First-principles data

Compound & Symmetry & Case & Functional & Result & experimental value \\
\hline
Au$_{2}$CuAl & P4/mmm, #123 & - & rev-vdW-DF2 & density of states within about 0.2 eV of the Fermi energy 0.275 states/eV per atom; average v$_{F}$ 10.74 10⁵ m/s & - \\
S & Cmme, #67 & at 8 GPa & HSE06+D3 & calculated band gap E$_{g}$ 0.97 eV & S (Fddd) at ambient pressure: band gap 2.6 eV (300 K) \\
CaMg$_{5}$Se$_{6}$ & C2/m, #12 & -0.5% biaxial strain parallel to (100) & r2SCAN & cell length a 6.817 angstrom; unit-cell parameter b 11.73 angstrom; length of lattice vector c 6.766 angstrom; theoretical density 4.132 g/cm^3; average nearest-neighbor distance ⟨d$_{NN}$⟩ 2.705 angstrom; shortest bond length from Ca to its first coordination sphere 2.865 angstrom & - \\
Hf2Pb & I4/mcm & - & r2SCAN+rVV10 & average volume per atom 22.7 A^3/atom & - \\